Simulation summary

* beta-Si₃N₄, nearest-neighbor Ge_Si–Va_N pair, on the N site with 3 Si neighbours at a mean 1.74 Å, net spin 0 μB at charge +1 and 1 μB at charge 0, in a metastable form at charge 0: DFT-HSE06 mass-weighted atomic displacement between the relaxed +1 and 0 charge states 2.04 amu^½ Å, maximum displacement of any atom between the q = +1 and q = 0 geometries 0.16 angstrom
* 4H-SiC (space group P63mc), Ni on Si's site, on the hexagonal site of Si, net spin 3 μB at charge -1 and 2 μB at charge -2: DFT-HSE06 mass-weighted atomic displacement between the relaxed -1 and -2 charge states 0.67 amu^½ Å, maximum displacement of any atom between the q = -1 and q = -2 geometries 0.09 angstrom
* diamond cubic Si (space group No. 227), nearest-neighbor Va_Si–Hᵢ pair, net spin 1 μB at charge 0 and 2 μB at charge -1: DFT-HSE06 (remark: the spin is unsure) mass-weighted atomic displacement between the relaxed 0 and -1 charge states 3.73 amu^½ Å, maximum displacement of any atom between the q = 0 and q = -1 geometries 0.29 angstrom
* zinc-blende SiGe, point defect Geᵢ, an ordered alloy, net spin 0 μB at charge +2 and 1 μB at charge +1: HISS (remark: one charge is never the lowest (negative U)) mass-weighted atomic displacement between the relaxed +2 and +1 charge states 1.82 amu^½ Å, maximum displacement of any atom between the q = +2 and q = +1 geometries 0.08 angstrom
* interstitial-type H defect near the boundary of non-crystalline HfO₂ on non-crystalline In₃GaZn₂O₈, 0.2 Å into the amorphous HfO2 from interface 1, bonded to 1 O at charge +1, bonded to 1 In + 1 Zn at charge -1: DFT-HSE06 (remark: one site in one model; one charge is only metastable; this method missed its lab check; includes rebonding) ΔQ between the relaxed geometries of charge states +1 and -1 8.7 amu^½ Å
* monoclinic HfO₂, point defect Irᵢ, net spin 2 μB at charge +5 and 1 μB at charge +4: HISS (remark: an unsure charge correction) mass-weighted atomic displacement between the relaxed +5 and +4 charge states 2.36 amu^½ Å, maximum displacement of any atom between the q = +5 and q = +4 geometries 0.13 angstrom
* alpha-Al2O3 (space group R-3c), P on Al's site, net spin 1 μB at charge -1 and 0 μB at charge -2: DFT-HSE06 mass-weighted atomic displacement between the relaxed -1 and -2 charge states 3.11 amu^½ Å, maximum displacement of any atom between the q = -1 and q = -2 geometries 0.47 angstrom
* ZnGaInO₄ (space group No. 10), nearest-neighbor W_In–Hᵢ pair, with its cations ordered, on the In site with 6 O neighbours at a mean 2.19 Å, net spin 1 μB at charge +3 and 2 μB at charge +2: DFT-r2SCAN (remark: the pair isn't bound at some charges) mass-weighted atomic displacement between the relaxed +3 and +2 charge states 1.82 amu^½ Å, maximum displacement of any atom between the q = +3 and q = +2 geometries 0.09 angstrom
* alpha-quartz SiO₂ (space group No. 154), nearest-neighbor Ga_Si–Hᵢ pair, net spin 1 μB at charge -1 and 0 μB at charge -2, in a metastable form at charge -2: DFT-r2SCAN (remark: it has rearranged away from the named sites; one charge is never the lowest (negative U); the pair isn't bound at some charges) mass-weighted atomic displacement between the relaxed -1 and -2 charge states 7.84 amu^½ Å, maximum displacement of any atom between the q = -1 and q = -2 geometries 0.57 angstrom
* diamond (C), point defect Hf_C, net spin 0 μB at charge 0 and 1 μB at charge -1: DFT-HSE06 mass-weighted atomic displacement between the relaxed 0 and -1 charge states 5.89 amu^½ Å, maximum displacement of any atom between the q = 0 and q = -1 geometries 0.41 angstrom
* monoclinic ZrO₂ (space group No. 14), point defect Fᵢ, net spin 2 μB at charge +1 and 1 μB at charge 0, in a metastable form at charge +1: HISS (remark: the same atoms are lower as another defect) mass-weighted atomic displacement between the relaxed +1 and 0 charge states 2.68 amu^½ Å, maximum displacement of any atom between the q = +1 and q = 0 geometries 0.16 angstrom
* zircon-type HfSiO₄, point defect Va_O, net spin 1 μB at charge +1 and 0 μB at charge 0: DD-r²SCAN (remark: one charge is never the lowest (negative U)) mass-weighted atomic displacement between the relaxed +1 and 0 charge states 3.28 amu^½ Å, maximum displacement of any atom between the q = +1 and q = 0 geometries 0.25 angstrom
* cubic Y₂O₃ (space group No. 206), point defect Va_O, net spin 0 μB at charge +2 and 1 μB at charge +1: DD-r²SCAN mass-weighted atomic displacement between the relaxed +2 and +1 charge states 2.58 amu^½ Å, maximum displacement of any atom between the q = +2 and q = +1 geometries 0.15 angstrom
* wurtzite GaN (space group P63mc), Sb on Ga's site, net spin 1 μB at charge +1 and 0 μB at charge 0: DD-r²SCAN mass-weighted atomic displacement between the relaxed +1 and 0 charge states 4.11 amu^½ Å, maximum displacement of any atom between the q = +1 and q = 0 geometries 0.68 angstrom
* beta-Ga₂O₃ (space group No. 12), point defect C_O, on the O site with 3 Ga neighbours at a mean 1.87 Å, net spin 0 μB at charge +2 and 1 μB at charge +1, in a metastable form at charge +2: DD-r²SCAN (remark: one charge is never the lowest (negative U); a lower electronic state was found) mass-weighted atomic displacement between the relaxed +2 and +1 charge states 3.28 amu^½ Å, maximum displacement of any atom between the q = +2 and q = +1 geometries 0.24 angstrom
* wurtzite AlN (space group P63mc), B on Al's site, net spin 1 μB at charge +1 and 0 μB at charge 0: DFT-HSE06 mass-weighted atomic displacement between the relaxed +1 and 0 charge states 3.09 amu^½ Å, maximum displacement of any atom between the q = +1 and q = 0 geometries 0.51 angstrom